First-principles data

compound & space group & system & functional & remark & result \\
\hline
NbAl3 & I4/mmm & bound N–vacancy pair, with the vacancy on the Nb site,, nearest neighbors of N: 5 Al & DFT-r2SCAN & - & minimum N-Al distance 1.94 Å; distance from N to the nearest ideal Nb lattice site (vacant) 1.77 Å \\
interstitial N at the Σ5 (310)[001] symmetric tilt grain boundary in θ-CuAl2 & - & GB solute coverage = 1.1 atoms nm⁻² & DFT-r2SCAN & may include another fault beside the boundary & shortest N–Al interatomic distance 1.88 Å; solute-induced expansion normal to the boundary (relative to the clean boundary) 0.06 Å \\